Calculated properties

According to r²SCAN-D4//ωB97X-D3(BJ), gaseous MnI(CO)5 (name: pentacarbonyliodomanganese) (remark: not checked against measurements) has an adiabatic EA of 1.97 eV.

At the ωB97M-V//ωB97X-D3(BJ) level, gaseous ZrCl2(OSiH3) (name: dichloro(siloxo)zirconium) (remark: not checked against measurements) shows an adiabatic EA of 1.18 eV.

According to B2GP-PLYP-D3(BJ)//ωB97X-D3(BJ), gaseous ZrF4(NMe3) (name: tetrafluoro(trimethylamine)zirconium) (remark: not checked against measurements; the ion is at best metastable; a dipole-bound anion wouldn't show in this basis) has an adiabatic EA of -0.24 eV.

According to ωB97M-V//ωB97X-D3(BJ), gaseous InMe(CH2Ph) (name: (benzyl)(methyl)indium) (remark: not checked against measurements) has an adiabatic EA of 1.61 eV.

At the CCSD(T)//ωB97X-D3(BJ) level, gaseous TiHCl (name: chlorohydridotitanium) (remark: not checked against measurements; a ground state's spin is unsure) shows an adiabatic EA of 0.86 eV and an E(neutral) − E(anion) at the anion's equilibrium geometry of 1.01 eV.

At the ωB97M-V//ωB97X-D3(BJ) level, gaseous AsH2(OEt) (name: ethoxyarsine) (remark: not checked against measurements; the ion is at best metastable) shows an adiabatic EA of -0.38 eV and an E(neutral) − E(anion) at the anion's equilibrium geometry of 0.81 eV.

At the r²SCAN-D4//ωB97X-D3(BJ) level, gaseous GaMe2(vinyl) (name: dimethyl(vinyl)gallium) (remark: not checked against measurements; the ion is at best metastable) shows an adiabatic EA of 0.14 eV and an E(neutral) − E(anion) at the anion's equilibrium geometry of 0.82 eV.

According to B2GP-PLYP-D3(BJ)//ωB97X-D3(BJ), gaseous Ir(C2H4) (name: (ethylene)iridium) (remark: not checked against measurements; a ground state's spin is unsure) has an adiabatic EA of 0.45 eV and an E(neutral) − E(anion) at the anion's equilibrium geometry of 0.45 eV.

According to CCSD(T)//ωB97X-D3(BJ), gaseous SiH3O (name: siloxy radical) has an adiabatic EA of 3.27 eV.

According to PBE0-D3(BJ)//ωB97X-D3(BJ), gaseous ZrCp2Me (name: bis(cyclopentadienyl)(methyl)zirconium) (remark: not checked against measurements; a ground state's spin is unsure) has an adiabatic EA of 0.15 eV and an E(neutral) − E(anion) at the anion's equilibrium geometry of 0.18 eV.

At the PBE0-D3(BJ)//ωB97X-D3(BJ) level, gaseous TaMe2 (name: dimethyltantalum) (remark: not checked against measurements; a ground state's spin is unsure) shows an adiabatic EA of 0.44 eV and an E(neutral) − E(anion) at the anion's equilibrium geometry of 0.57 eV.

At the ωB97M-V//ωB97X-D3(BJ) level, gaseous Se(NMe2)2 (name: bis(dimethylamido)selenium) (remark: not checked against measurements; the ion is at best metastable) shows an adiabatic EA of -0.07 eV and an E(neutral) − E(anion) at the anion's equilibrium geometry of 1.55 eV.

At the ωB97M-V//ωB97X-D3(BJ) level, gaseous CH3CNC(CH3)3 (remark: not checked against measurements) shows an adiabatic EA of 0.66 eV.

At the ωB97M-V//ωB97X-D3(BJ) level, gaseous SiF3(OPh) (name: trifluoro(phenoxy)silane) (remark: not checked against measurements; the ion is at best metastable) shows an adiabatic EA of -0.36 eV and an E(neutral) − E(anion) at the anion's equilibrium geometry of 2.24 eV.

At the ωB97M-V//ωB97X-D3(BJ) level, gaseous Fe(dmbd)(CO) (name: carbonyl(2,3-dimethylbutadiene)iron) (remark: not checked against measurements; spin-contaminated; a ground state's spin is unsure) shows an adiabatic EA of 0.80 eV.

At the r²SCAN-D4//ωB97X-D3(BJ) level, gaseous RuOF4 (name: tetrafluorooxoruthenium) (remark: not checked against measurements; a ground state's spin is unsure) shows an adiabatic EA of 3.94 eV and an E(neutral) − E(anion) at the anion's equilibrium geometry of 4.25 eV.

At the ωB97M-V//ωB97X-D3(BJ) level, gaseous B(CH2tBu)Cl2 (name: dichloro(neopentyl)borane) (remark: not checked against measurements) shows an adiabatic EA of 0.08 eV and an E(neutral) − E(anion) at the anion's equilibrium geometry of 1.09 eV.

According to PBE0-D3(BJ)//ωB97X-D3(BJ), gaseous MoF(NH2) (name: amidofluoromolybdenum) (remark: not checked against measurements; a ground state's spin is unsure) has an adiabatic EA of 0.54 eV and an E(neutral) − E(anion) at the anion's equilibrium geometry of 0.58 eV.

According to ωB97M-V//ωB97X-D3(BJ), gaseous LaCp2 (name: bis(cyclopentadienyl)lanthanum) (remark: not checked against measurements; a ground state's spin is unsure; spin-contaminated) has an adiabatic EA of 0.39 eV.

According to PBE0-D3(BJ)//ωB97X-D3(BJ), gaseous HfEt(NMe2)3 (name: tris(dimethylamido)(ethyl)hafnium) (remark: not checked against measurements; the ion is at best metastable) has an adiabatic EA of -0.62 eV and an E(neutral) − E(anion) at the anion's equilibrium geometry of 0.39 eV.

According to ωB97M-V//ωB97X-D3(BJ), gaseous RuF(CO)2 (name: dicarbonylfluororuthenium) (remark: not checked against measurements; unsure, as CCSD(T) disagrees) has an adiabatic EA of 2.37 eV.

At the r²SCAN-D4//ωB97X-D3(BJ) level, gaseous ZnEt(NHtBu) (name: (tert-butylamido)(ethyl)zinc) (remark: not checked against measurements; the ion is at best metastable) shows an adiabatic EA of -0.20 eV and an E(neutral) − E(anion) at the anion's equilibrium geometry of 0.53 eV.

According to CCSD(T)//ωB97X-D3(BJ), gaseous TiCl3I (name: trichloroiodotitanium) (remark: not checked against measurements; a large triples correction) has an adiabatic EA of 2.80 eV.

At the r²SCAN-D4//ωB97X-D3(BJ) level, gaseous OAc (name: the neutral radical of the acetato ligand) (remark: this method's mean absolute error is over its lab check's limit) shows an adiabatic EA of 2.87 eV.

According to B2GP-PLYP-D3(BJ)//ωB97X-D3(BJ), gaseous TeO3 (name: tellurium trioxide) has an adiabatic EA of 3.69 eV.

According to ωB97M-V//ωB97X-D3(BJ), gaseous Sn(CH2Ph)Cl2 (name: (benzyl)dichlorotin) (remark: not checked against measurements) has an adiabatic EA of 3.30 eV.

At the CCSD(T)//ωB97X-D3(BJ) level, gaseous S(OH)2 (name: dihydroxosulfur) (remark: not checked against measurements; the ion is at best metastable) shows an adiabatic EA of 0.03 eV.

At the CCSD(T)//ωB97X-D3(BJ) level, gaseous SiF3Br (name: bromotrifluorosilane) (remark: not checked against measurements) shows an adiabatic EA of 0.29 eV and an E(neutral) − E(anion) at the anion's equilibrium geometry of 2.66 eV.

According to CCSD(T)//ωB97X-D3(BJ), gaseous SiHClBr2 (name: dibromochlorosilane) (remark: not checked against measurements) has an adiabatic EA of 0.79 eV and an E(neutral) − E(anion) at the anion's equilibrium geometry of 2.66 eV.

According to PBE0-D3(BJ)//ωB97X-D3(BJ), gaseous Ta(OMe)3 (name: trimethoxotantalum) (remark: not checked against measurements; the ion is at best metastable) has an adiabatic EA of -0.34 eV and an E(neutral) − E(anion) at the anion's equilibrium geometry of 0.42 eV.

At the CCSD(T)//ωB97X-D3(BJ) level, gaseous VBr (name: vanadium monobromide) (remark: not checked against measurements; a ground state's spin is unsure) shows an adiabatic EA of 1.32 eV and an E(neutral) − E(anion) at the anion's equilibrium geometry of 1.39 eV.

At the PBE0-D3(BJ)//ωB97X-D3(BJ) level, gaseous TeCl (name: tellurium monochloride) (remark: this method's mean absolute error is over its lab check's limit) shows an adiabatic EA of 2.26 eV.